Calculated properties

We ran DFT (r2SCAN) on Co$_{5}$Ni$_{2}$Ga [Amm2, orthorhombic] and found that its states at the Fermi level per eV per atom of its element (Co 3d) is 0.93, its states at the Fermi level per eV per atom of its element (Ni 3d) is 0.63, its states at the Fermi level per eV per atom of its element (Ga 4s) is 0.045 and its states at the Fermi level per eV per atom of its element (Ga 4p) is 0.24.
When Sc$_{4}$Pt$_{5}$In [P4/mmm, tetragonal] is calculated with DFT (r2SCAN), the mean Bader charge (Sc) is 1.69 e, the mean Bader charge (Pt) is -1.51 e and the mean Bader charge (In) is 0.76 e.